Computed values

- Mo (Im-3m, #229), freestanding (111) thin film (t = 0.73 nm), at 300 K, for charge transport in the [1-21] direction in a slab of 8 atomic planes: RPBE on rescaled r²SCAN geometries (remark: not checked against measurements) width-normalised Sharvin conductance GSh/W 7.20 G₀/nm, Sharvin conductance per unit area 0.761 ×10¹⁵ S/m², ballistic conductance per unit area relative to bulk 0.629, conductivity relative to bulk at the same constant relaxation time 0.249
- NiSi (Pnma, #62), freestanding (001) thin film (t = 0.56 nm), slab of 8 atomic planes cleaved to leave Si 0.59 Å above the underlying Ni plane on each face, conduction along [100] at 300 K: r2SCAN meta-GGA (remark: not checked against measurements; a slightly lower magnetic state may exist) width-normalized ballistic conductance at ΔEF = -0.2 eV 3.79 G₀/nm, width-normalized ballistic conductance at ΔEF = -0.1 eV 4.42 G₀/nm, width-normalized ballistic conductance at ΔEF = +0.1 eV 5.48 G₀/nm, width-normalized ballistic conductance at ΔEF = +0.2 eV 5.90 G₀/nm
- NbP (I4_1md, #109), freestanding (100) thin film (t = 1.17 nm), at 300 K, for charge transport in the [010] direction in a slab of 7 atomic planes: RPBE on rescaled r²SCAN geometries (remark: not checked against measurements; functionals differ widely on its moments) width-normalised Sharvin conductance GSh/W 3.58 G₀/nm, Sharvin conductance per unit area 0.235 ×10¹⁵ S/m², ballistic conductance per unit area relative to bulk 3.79, conductivity relative to bulk at the same constant relaxation time 1.78, ratio of majority-spin to total ballistic conductance 60 %
- NiAl (Pm-3m), free-standing 1.29 nm thick (100) film, 9 atomic layers, both faces Al-terminated, with 6.1 F atoms/nm² adsorbed in an ordered layer on the top face, 300 K, current along [010]: r2SCAN meta-GGA (remark: not checked against measurements) width-normalised Sharvin conductance GSh/W 15.4 G₀/nm, Sharvin conductance per unit area 0.924 ×10¹⁵ S/m², ballistic conductance per unit area relative to bulk 0.935, conductivity relative to bulk at the same constant relaxation time 0.855, ballistic conductance normalized to the clean-film value in the same crystallographic direction 0.998
- WC (P-6m2, #187), freestanding (0001) thin film (t = 4.97 nm), 35 atomic layers thick, W-terminated top and bottom, current in the [11-20] direction at 300 K: RPBE on rescaled r²SCAN geometries (remark: not checked against measurements; its bands differ slightly from the self-consistent ones) width-normalized ballistic conductance at ΔEF = -0.2 eV 25.1 G₀/nm, width-normalized ballistic conductance at ΔEF = -0.1 eV 22.4 G₀/nm, width-normalized ballistic conductance at ΔEF = +0.1 eV 16.5 G₀/nm, width-normalized ballistic conductance at ΔEF = +0.2 eV 14.6 G₀/nm
- Ag (Fm-3m, #225), freestanding (111) thin film (t = 0.71 nm), at 300 K, for charge transport in the [10-1] direction in a slab of 3 atomic planes: PBEsol on rescaled r²SCAN geometries (remark: not checked against measurements) width-normalized ballistic conductance at ΔEF = -0.2 eV 8.57 G₀/nm, width-normalized ballistic conductance at ΔEF = -0.1 eV 8.74 G₀/nm, width-normalized ballistic conductance at ΔEF = +0.1 eV 9.17 G₀/nm, width-normalized ballistic conductance at ΔEF = +0.2 eV 9.11 G₀/nm
- MoP (P-6m2), free-standing 1.75 nm thick (0001) film, 11 atomic layers, both faces Mo-terminated, with 5.5 F atoms/nm² adsorbed in an ordered layer on the top face, 300 K, current along [1-100]: PBEsol on rescaled r²SCAN geometries (remark: not checked against measurements) width-normalised Sharvin conductance GSh/W 13.9 G₀/nm, Sharvin conductance per unit area 0.618 ×10¹⁵ S/m², ballistic conductance per unit area relative to bulk 0.997, conductivity relative to bulk at the same constant relaxation time 0.594, ballistic conductance normalized to the clean-film value in the same crystallographic direction 0.977
- Ir (Fm-3m, #225), freestanding (111) thin film (t = 0.22 nm), 1 atom thick, at 300 K, current in the [1-21] direction: PBEsol on rescaled r²SCAN geometries (remark: not checked against measurements; the relaxation wasn't fully converged) width-normalized ballistic conductance at ΔEF = -0.2 eV 10.8 G₀/nm, width-normalized ballistic conductance at ΔEF = -0.1 eV 10.5 G₀/nm, width-normalized ballistic conductance at ΔEF = +0.1 eV 9.76 G₀/nm, width-normalized ballistic conductance at ΔEF = +0.2 eV 8.59 G₀/nm
- Ta (Im-3m, #229), freestanding (110) thin film (t = 3.98 nm), at 300 K, for charge transport in the [001] direction in a slab of 17 atomic planes: PBEsol + non-self-consistent spin-orbit coupling on rescaled r²SCAN geometries (remark: not checked against measurements) width-normalised Sharvin conductance GSh/W 88.6 G₀/nm, Sharvin conductance per unit area 1.74 ×10¹⁵ S/m², ballistic conductance per unit area relative to bulk 0.934, conductivity relative to bulk at the same constant relaxation time 0.851
- W (Im-3m, #229), freestanding (110) thin film (t = 0.67 nm), slab of 3 atomic layers, ordered Cl adlayer (7 atoms/nm²) on the top surface, 300 K, transport along [001]: PBEsol + non-self-consistent spin-orbit coupling on rescaled r²SCAN geometries (remark: not checked against measurements; the adsorbed atoms are so close that they probably repel and overlap) width-normalised Sharvin conductance GSh/W 7.36 G₀/nm, Sharvin conductance per unit area 0.852 ×10¹⁵ S/m², ballistic conductance per unit area relative to bulk 0.957, conductivity relative to bulk at the same constant relaxation time 0.587, ballistic conductance normalized to the clean-film value in the same crystallographic direction 0.649
- Cu (Fm-3m, #225), freestanding (100) thin film (t = 1.07 nm), slab of 6 atomic layers, ordered H adlayer (7.8 atoms/nm²) on the top surface, 300 K, transport along [011]: PBEsol on rescaled r²SCAN geometries (remark: not checked against measurements) width-normalized ballistic conductance at ΔEF = -0.2 eV 9.87 G₀/nm, width-normalized ballistic conductance at ΔEF = -0.1 eV 9.78 G₀/nm, width-normalized ballistic conductance at ΔEF = +0.1 eV 11.5 G₀/nm, width-normalized ballistic conductance at ΔEF = +0.2 eV 11.3 G₀/nm
- WSi2 (I4/mmm, #139), freestanding (110) thin film (t = 0.68 nm), at 300 K, for charge transport in the [1-10] direction in a slab of 3 atomic planes: PBEsol on rescaled r²SCAN geometries (remark: not checked against measurements) width-normalised Sharvin conductance GSh/W 7.33 G₀/nm, Sharvin conductance per unit area 0.835 ×10¹⁵ S/m², ballistic conductance per unit area relative to bulk 6.07, conductivity relative to bulk at the same constant relaxation time 3.56